Compound  System  Method  Remark  Core-level O 1s binding-energy shift (relative to its element's mean in the defect-free film) [eV]
a-InGaZnO4 (cooling rate 3 K/ps)  O atom (neighbours Ga at 1.87 Å (which has 4 O), Zn at 1.99 Å (4 O), In at 2.04 Å (5 O)), melt-quench model no. 2, without defects  HSE06 ΔSCF on r2SCAN geometries  not checked against measurements; a learned potential made the glass  0.19